Simulation summary

- ordered Mg0.5Cd0.5S5 in C2/m: GLLB-SC calculated minimum direct band gap 1.793 eV
- GeSi2O6 in C2, ε = +3% along [100], all other strain components zero: GGA-PBE calculated minimum direct band gap 4.636 eV
- InAlN2 in P3m1, -2% biaxial strain in the (11-20) plane: HSE06@PBE calculated minimum direct band gap 2.149 eV [experimental value: Al0.5In0.5N (alloy, wurtzite, P63mc): optical gap 2.56 eV (film, sputtered on sapphire, degenerate n-type 10^20-10^21 cm-3, Burstein-Moss shifted)]
- ordered Hf0.75Zr0.25Se2 in C2/m, (100) biaxial strain, ε = +1%: PBE+D3(BJ) calculated minimum direct band gap 0.399 eV